Simulation summary

When the (100) facet of Na2CrO4 (sodium chromate) in I-42m (5.5 Å film) is calculated with WC, the valence band maximum below the vacuum level is 6.10 eV.
When the (001) facet of lakargiite (calcium zirconate) (8.3 Å film) is calculated with HSE03, the valence band maximum below the vacuum level is 6.71 eV.